Calculated properties

scalar-relativistic ωB97M-V gives an isolated neutral Cu–La atom pair (collision treated classically, repulsive wall only, lowest state found, as a function of relative translational energy) (remark: not checked against measurements) a cross section for momentum transfer at an energy of 100 eV of 4.28 Å², a cross section for momentum transfer at an energy of 300 eV of 2.76 Å², a cross section for momentum transfer at an energy of 1000 eV of 1.59 Å² and a cross section for momentum transfer at an energy of 3000 eV of 0.845 Å².

scalar-relativistic ωB97M-V predicts that an isolated neutral Tc–Sn atom pair (collision treated classically, repulsive wall only, lowest state found, as a function of relative translational energy) (remark: not checked against measurements) has a cross section for momentum transfer at an energy of 100 eV of 5.31 Å², a cross section for momentum transfer at an energy of 300 eV of 3.36 Å², a cross section for momentum transfer at an energy of 1000 eV of 1.88 Å² and a cross section for momentum transfer at an energy of 3000 eV of 1.03 Å².

scalar-relativistic CCSD(T) gives an isolated pair of neutral Ag and Ir atoms (lowest electronic state found, classical scattering by the repulsive part of the potential, by centre-of-mass energy) (remark: not checked against measurements) a cross section for momentum transfer at an energy of 100 eV of 5.33 Å² and a cross section for momentum transfer at an energy of 300 eV of 3.49 Å².

scalar-relativistic CCSD(T) predicts that an isolated pair of neutral I and Pt atoms (lowest electronic state found, classical scattering by the repulsive part of the potential, by centre-of-mass energy) (remark: not checked against measurements) has a cross section for momentum transfer at an energy of 100 eV of 5.75 Å², a cross section for momentum transfer at an energy of 300 eV of 3.87 Å² and a cross section for momentum transfer at an energy of 1000 eV of 2.25 Å².

scalar-relativistic Hartree-Fock gives an isolated neutral Li–As atom pair (collision treated classically, repulsive wall only, lowest state found, as a function of relative translational energy) (remark: not checked against measurements) a cross section for momentum transfer at an energy of 100 eV of 1.73 Å², a cross section for momentum transfer at an energy of 300 eV of 0.882 Å², a cross section for momentum transfer at an energy of 1000 eV of 0.346 Å² and a cross section for momentum transfer at an energy of 3000 eV of 0.130 Å².

scalar-relativistic ωB97M-V gives an isolated pair of neutral Zn and Br atoms (lowest electronic state found, classical scattering by the repulsive part of the potential, by centre-of-mass energy) (remark: not checked against measurements) a cross section for momentum transfer at an energy of 100 eV of 3.81 Å², a cross section for momentum transfer at an energy of 300 eV of 2.39 Å², a cross section for momentum transfer at an energy of 1000 eV of 1.35 Å² and a cross section for momentum transfer at an energy of 3000 eV of 0.694 Å².

scalar-relativistic CCSD(T) gives an isolated neutral Na–Cs atom pair (collision treated classically, repulsive wall only, lowest state found, as a function of relative translational energy) (remark: not checked against measurements) a cross section for momentum transfer at an energy of 100 eV of 3.97 Å², a cross section for momentum transfer at an energy of 300 eV of 2.27 Å² and a cross section for momentum transfer at an energy of 1000 eV of 1.14 Å².

scalar-relativistic LDA predicts that an isolated neutral N–S atom pair (collision treated classically, repulsive wall only, lowest state found, as a function of relative translational energy) (remark: not checked against measurements) has a cross section for momentum transfer at an energy of 100 eV of 1.97 Å², a cross section for momentum transfer at an energy of 300 eV of 1.08 Å², a cross section for momentum transfer at an energy of 1000 eV of 0.443 Å² and a cross section for momentum transfer at an energy of 3000 eV of 0.173 Å².

scalar-relativistic PBE0 gives an isolated neutral Br–Nb atom pair (collision treated classically, repulsive wall only, lowest state found, as a function of relative translational energy) (remark: not checked against measurements) a cross section for momentum transfer at an energy of 100 eV of 4.77 Å², a cross section for momentum transfer at an energy of 300 eV of 2.96 Å², a cross section for momentum transfer at an energy of 1000 eV of 1.55 Å² and a cross section for momentum transfer at an energy of 3000 eV of 0.821 Å².

scalar-relativistic MP2 predicts that an isolated neutral Ne–As atom pair (collision treated classically, repulsive wall only, lowest state found, as a function of relative translational energy) (remark: not checked against measurements) has a cross section for momentum transfer at an energy of 100 eV of 2.74 Å², a cross section for momentum transfer at an energy of 300 eV of 1.65 Å², a cross section for momentum transfer at an energy of 1000 eV of 0.788 Å² and a cross section for momentum transfer at an energy of 3000 eV of 0.357 Å².

scalar-relativistic LDA gives an isolated neutral Zr–Sn atom pair (collision treated classically, repulsive wall only, lowest state found, as a function of relative translational energy) (remark: not checked against measurements) a cross section for momentum transfer at an energy of 100 eV of 5.28 Å², a cross section for momentum transfer at an energy of 300 eV of 3.31 Å², a cross section for momentum transfer at an energy of 1000 eV of 1.85 Å² and a cross section for momentum transfer at an energy of 3000 eV of 0.991 Å².

scalar-relativistic CCSD(T) gives an isolated neutral Ru–Ag atom pair (collision treated classically, repulsive wall only, lowest state found, as a function of relative translational energy) (remark: not checked against measurements) a cross section for momentum transfer at an energy of 100 eV of 4.89 Å², a cross section for momentum transfer at an energy of 300 eV of 3.14 Å² and a cross section for momentum transfer at an energy of 1000 eV of 1.82 Å².

scalar-relativistic PBE0 gives an isolated neutral P–Y atom pair (collision treated classically, repulsive wall only, lowest state found, as a function of relative translational energy) (remark: not checked against measurements) a cross section for momentum transfer at an energy of 100 eV of 3.96 Å², a cross section for momentum transfer at an energy of 300 eV of 2.34 Å², a cross section for momentum transfer at an energy of 1000 eV of 1.11 Å² and a cross section for momentum transfer at an energy of 3000 eV of 0.528 Å².

scalar-relativistic LDA gives an isolated neutral La–Au atom pair (collision treated classically, repulsive wall only, lowest state found, as a function of relative translational energy) (remark: not checked against measurements) a cross section for momentum transfer at an energy of 100 eV of 5.60 Å², a cross section for momentum transfer at an energy of 300 eV of 3.79 Å², a cross section for momentum transfer at an energy of 1000 eV of 2.27 Å² and a cross section for momentum transfer at an energy of 3000 eV of 1.29 Å².

scalar-relativistic CCSD(T) predicts that an isolated neutral Ne–Ga atom pair (collision treated classically, repulsive wall only, lowest state found, as a function of relative translational energy) (remark: not checked against measurements; less sure, as one determinant describes the pair poorly) has a cross section for momentum transfer at an energy of 300 eV of 1.59 Å², a cross section for momentum transfer at an energy of 1000 eV of 0.745 Å² and a cross section for momentum transfer at an energy of 3000 eV of 0.339 Å².

scalar-relativistic PBE0 predicts that an isolated neutral Se–Sr atom pair (collision treated classically, repulsive wall only, lowest state found, as a function of relative translational energy) (remark: not checked against measurements) has a cross section for momentum transfer at an energy of 100 eV of 4.75 Å², a cross section for momentum transfer at an energy of 300 eV of 2.84 Å², a cross section for momentum transfer at an energy of 1000 eV of 1.48 Å² and a cross section for momentum transfer at an energy of 3000 eV of 0.784 Å².

scalar-relativistic ωB97M-V gives an isolated neutral Ne–K atom pair (collision treated classically, repulsive wall only, lowest state found, as a function of relative translational energy) (remark: not checked against measurements) a cross section for momentum transfer at an energy of 100 eV of 2.61 Å², a cross section for momentum transfer at an energy of 300 eV of 1.38 Å², a cross section for momentum transfer at an energy of 1000 eV of 0.643 Å² and a cross section for momentum transfer at an energy of 3000 eV of 0.257 Å².

scalar-relativistic PBE0 predicts that an isolated neutral Co–Pt atom pair (collision treated classically, repulsive wall only, lowest state found, as a function of relative translational energy) (remark: not checked against measurements) has a cross section for momentum transfer at an energy of 100 eV of 4.18 Å², a cross section for momentum transfer at an energy of 300 eV of 2.73 Å², a cross section for momentum transfer at an energy of 1000 eV of 1.59 Å² and a cross section for momentum transfer at an energy of 3000 eV of 0.896 Å².

scalar-relativistic PBE0 gives an isolated pair of neutral N and Fe atoms (lowest electronic state found, classical scattering by the repulsive part of the potential, by centre-of-mass energy) (remark: not checked against measurements) a cross section for momentum transfer at an energy of 100 eV of 1.81 Å², a cross section for momentum transfer at an energy of 300 eV of 1.10 Å², a cross section for momentum transfer at an energy of 1000 eV of 0.543 Å² and a cross section for momentum transfer at an energy of 3000 eV of 0.227 Å².

scalar-relativistic r2SCAN predicts that an isolated neutral Ca–Lu atom pair (collision treated classically, repulsive wall only, lowest state found, as a function of relative translational energy) (remark: not checked against measurements) has a cross section for momentum transfer at an energy of 100 eV of 4.23 Å², a cross section for momentum transfer at an energy of 300 eV of 2.59 Å², a cross section for momentum transfer at an energy of 1000 eV of 1.41 Å² and a cross section for momentum transfer at an energy of 3000 eV of 0.739 Å².

scalar-relativistic MP2 predicts that an isolated neutral Ne–Te atom pair (collision treated classically, repulsive wall only, lowest state found, as a function of relative translational energy) (remark: not checked against measurements) has a cross section for momentum transfer at an energy of 100 eV of 3.44 Å², a cross section for momentum transfer at an energy of 300 eV of 2.11 Å², a cross section for momentum transfer at an energy of 1000 eV of 1.03 Å² and a cross section for momentum transfer at an energy of 3000 eV of 0.483 Å².

scalar-relativistic r2SCAN predicts that an isolated neutral Ag–Re atom pair (collision treated classically, repulsive wall only, lowest state found, as a function of relative translational energy) (remark: not checked against measurements) has a cross section for momentum transfer at an energy of 100 eV of 5.18 Å², a cross section for momentum transfer at an energy of 300 eV of 3.40 Å², a cross section for momentum transfer at an energy of 1000 eV of 2.01 Å² and a cross section for momentum transfer at an energy of 3000 eV of 1.14 Å².

scalar-relativistic ωB97M-V predicts that an isolated neutral P–S atom pair (collision treated classically, repulsive wall only, lowest state found, as a function of relative translational energy) (remark: not checked against measurements) has a cross section for momentum transfer at an energy of 100 eV of 3.12 Å², a cross section for momentum transfer at an energy of 300 eV of 1.68 Å², a cross section for momentum transfer at an energy of 1000 eV of 0.749 Å² and a cross section for momentum transfer at an energy of 3000 eV of 0.312 Å².

scalar-relativistic MP2 predicts that an isolated neutral Ar–Tc atom pair (collision treated classically, repulsive wall only, lowest state found, as a function of relative translational energy) (remark: not checked against measurements) has a cross section for momentum transfer at an energy of 100 eV of 3.95 Å², a cross section for momentum transfer at an energy of 300 eV of 2.42 Å², a cross section for momentum transfer at an energy of 1000 eV of 1.27 Å² and a cross section for momentum transfer at an energy of 3000 eV of 0.613 Å².